HSE12s run on alpha-Zn2V2O7 (space group C2/c) finished: calculated minimum direct energy gap = 4.397 eV
DFT-PBEsol run on TiV3In2B2 (space group P3m1) finished: calculated Eg = 0.0 eV